Simulation summary

bare Cu(111), surface Cu atom (bonded to 9 Cu, and to N of the adsorbate; 0.2 Å above the adsorbate-free surface's top heavy atom; one of 2 alike) beside intact adsorbed Sn(NMe2)4, coverage 0.67 per nm² / PBEsol ΔSCF on r2SCAN+rVV10 geometries (remark: its lab check passed, but had no case like this; partly dissociated, with a bond stretched by over 18%; at best metastable, as a reacted form is lower) / Cu 2p3/2 binding energy (referenced to the Fermi level, calibrated to one measured line) 932.51 eV / ΔBE(Cu 2p3/2) vs. the substrate peak -0.30 eV